Computed values

| Crystal | Space group | System | Method | Result |
|---|---|---|---|---|
| GeLaO8SiTa | I-4m2 | - | r2SCAN+D3(BJ)-ATM | average volume per atom 12.1 Å³ per atom |
| Cu3Ni2 | I4/mmm | (1 1 0) facet, film 5.3 angstroms in thickness | PBEsol | work function 4.94 eV |
| ordered ZnS0.5Se0.5 | P-4m2 | +0.5% biaxial strain in the (001) plane | PBE | unit-cell edge length a 3.974 angstrom; c lattice constant 5.556 angstrom |
| cadmium germanium diphosphide chalcopyrite | - | (1 1 0) facet, film 4.0 angstroms in thickness | HSE06@PBE | ionization potential (IP) 6.03 eV |